First-principles data

SiO$_2$(101) (α-cristobalite, 4.9 single silanols/nm²), band of the Si-O stretch of OH bonded to Si (mixed with the bend of OH bonded to Si; motion of the slab's own bonds; 9 modes per cell) at the reacting site before the step O-SiMe3* + AlCl3 → O-AlCl2* + SiMe3Cl (earlier: SiMe3(NMe2) binds at O-H and loses NMe2 as HNMe2), cell area 1.6 nm² | r²SCAN+rVV10 (remark: not checked against measurements) | integrated IR absorption intensity per cell, polarised along the surface normal: 700 km/mol